We ran transition-state theory on HSE06-D3(BJ)//r2SCAN+rVV10 on the reaction O-Fe(C5H5)* + HCOOH → O-Fe(O2CH)* + CpH (co-reactant's ligand exchange; following O-H* + FeCp2 → O-Fe(C5H5)* + CpH; the grafted Fe is bonded to one O and one OH of the surface) on silanol-terminated SiO2(101) in the α-cristobalite structure, αOH = 4.9 OH/nm² (single silanols only) (surface cell area 1.63 nm²) (remark: r2SCAN+rVV10 missed its lab check on barriers; the products lie above the transition state) and found that its log10 of the rate in s⁻¹ per unoccupied site for gas-phase reactant at 1 Torr crossing the barrier at 300 °C is 4.5, its log10 of the rate in s⁻¹ per unoccupied site for gas-phase reactant at 1 Torr crossing the barrier at 400 °C is 4.0, its log₁₀ of the first-order rate constant for reaction from the adsorbed state, in s⁻¹, at 100 °C is 7.8, its log₁₀ of the first-order rate constant for reaction from the adsorbed state, in s⁻¹, at 200 °C is 8.9, its log₁₀ of the first-order rate constant for reaction from the adsorbed state, in s⁻¹, at 300 °C is 9.6 and its log₁₀ of the first-order rate constant for reaction from the adsorbed state, in s⁻¹, at 400 °C is 10.1.